With DFT (PBEsol), we obtain for Al2Se3 in Pna21 (+1.6% uniaxial strain along [100], other dimensions held) an electron effective mass of 0.12 m_0.